DFT results

Calculations on a freestanding sheet of BiSbS3 (space group P21/m) (3-layer) with optB88-vdW yield an ionization energy of 6.19 eV.
Calculations on ordered Zr0.5Ti0.5O2 (100) (space group Pmma) (slab thickness = 7.8 Å) with TPSS yield an ionization energy of 6.68 eV.
Calculations on the (010) surface of NaLiSb2Se4 (space group Cm) (11.5 Å film) with LDA yield an ionization energy of 4.97 eV.
With HSE06, we obtain for gamma-LiAlO2 (001) (slab thickness = 4.7 Å) an ionization energy of 7.19 eV.
With PBEsol, we obtain for CaHF (110) (space group F-43m) (slab thickness = 5.8 Å) an ionization energy of 4.62 eV.
Calculations on In2MoO6 (001) (space group P42/mnm) (slab thickness = 14.4 Å) with PBE yield an ionization energy of 4.67 eV.
Calculations on rock-salt AgCl (001) (slab thickness = 16.9 Å) with r²SCAN yield an ionization energy of 5.75 eV. In experiments on AgCl (Fm-3m), the ionisation energy is 7.55 eV (UPS).
With r²SCAN, we obtain for HgSO4 (100) (space group Pmn21) (slab thickness = 16.4 Å) an ionization energy of 7.84 eV.
Calculations on Al3BAs4 (11-20) (space group R3m) (slab thickness = 3.8 Å) with PBE yield an ionization energy of 5.22 eV.
Calculations on ordered Al0.5Ga0.5As (100) (space group P-4m2) (slab thickness = 18.3 Å) with HSE06@PBE yield an ionization energy of 5.48 eV.
Calculations on delafossite CuInO2 (11-20) (space group R-3m) (slab thickness = 6.7 Å) with PBE yield an ionization energy of 4.74 eV.
Calculations on LiGaTe2 (11-20) (space group R3m) (slab thickness = 8.7 Å) with RPBE yield an ionization energy of 5.08 eV.